| Compound | Space group | System | Method | Remark | Result |
|---|---|---|---|---|---|
| SnPbO₂ (tin lead oxide) | Pm | (3,3) superlattice | rev-vdW-DF2 | - | atomic volume 18.9 Å3/atom |
| CaIrPtGe₂ (calcium iridium platinum germanide) | P4/nmm | - | r2SCAN | - | mean density of states in a window of roughly ±0.4 eV centred on EF 0.348 states/eV per atom |
| Ti-V-Cr compound Ti₁₀VCr | P6̄2m | (1,1) superlattice | revTPSS | - | magnetic moment per atom 0.26 μ_B/atom |
| ordered In₀.₅Ga₀.₅As | P3m1 | (2,2) superlattice | MACE-MPA-0+D3(BJ) (machine-learned potential) | - | atomic volume 25.9 Å3/atom |
| AgSbSe | Pnma | - | HSE06 | doubtful: it includes the strain energy of another functional's geometry | formation energy per atom -0.17 eV/atom |
| ordered Sr₁.₅Ca₀.₅CuSb | P4̄m2 | - | r2SCAN | - | formation energy per atom -0.62 eV/atom |
| Cr4CoNiB4 | Pmmn | 2 + 2 superlattice | r2SCAN | - | mass per unit volume 7.089 g/cm^3; ⟨dNN⟩ 1.965 Å; lattice parameter a 3.019 Å; b 6.584 Å; c 8.693 Å; average bond length from Co to its 4 closest atoms 1.988 Å |
| YNi2Ge2 | P4/nmm | - | r²SCAN-L | - | mean density of states in a window of roughly ±0.4 eV centred on EF 0.546 states/eV per atom |
| Fe3Ni3C2 | P312 | 2 + 2 superlattice | SevenNet-l3i5 (machine-learned potential) | - | isotropic shear modulus μ (Hill approximation) 72.88 GPa; VRH-averaged elastic modulus E 195.9 GPa; Poisson's ratio (Voigt–Reuss–Hill average) 0.344; longitudinal wave speed cL in a polycrystal 6.291 km s⁻¹; isotropic aggregate VS 3.067 km s⁻¹; elastic Debye temperature θD 478.6 K |
| cubic perovskite SrNbO₃ | - | - | PBEsol+DMFT | - | max. long-lived d moment (PM state) 0.200 μB; largest instantaneous d-shell moment m_inst 1.493 μB; ratio of the quasiparticle effective mass to the band mass 1.230 |
| ordered ZrVGe₀.₅Si₀.₅ | P4mm | - | mBEEF | doubtful: it includes the strain energy of another functional's geometry | formation energy per atom -0.75 eV/atom |
| Sc-Cu-Sn compound ScCu₄Sn | F4̄3m | - | PBEsol | - | atomic volume 14.4 Å3/atom |